First-principles data

Task: estimate the r²SCAN result for InMg2Pd5 in No. 55.
Answer: reflectivity at 450 nm 59 %, reflectivity at 550 nm 63 %, reflectivity at 633 nm 66 % and reflectivity at 650 nm 67 %

Q: What does r²SCAN give for GeMnPt in No. 187?
A: The reflectivity at 450 nm is 50 %, the reflectivity at 550 nm is 52 %, the reflectivity at 633 nm is 50 % and the reflectivity at 650 nm is 50 %.